Calculated properties

Compound; Symmetry; Method; Theoretical energy gap [eV]
cubic HeNaCl; F-43m, No. 216; PBE0; 7.60
AgTe2I; C2; HSE06 hybrid DFT; 1.35